Q: What does a mean-field microkinetic model on r2SCAN+rVV10//rev-vdW-DF2 (worse than guessing on published processes) give for thermal ALD of Cu on Cu(111) from [Cu(iPr-amd)]2, then O2, then NH3 (doses: 10 Pa for 2 s then 100 Pa for 10 s then 100 Pa for 10 s, with 5 s purges, iPr-amd: N,N'-diisopropylacetamidinate) (remark: this model missed its lab check; the precursor already loosens a ligand as it lands; the model has no sink for the precursor's carbon, so any that stays limits growth; saturation is unsure, as dense layers rebuild the surface; unlimited, CVD-like growth from an endless supply of gas, with solid C favoured)?
A: The net Cu growth per cycle (300 °C) is 110000 atoms/nm² and the net Cu growth per cycle (400 °C) is 200000 atoms/nm².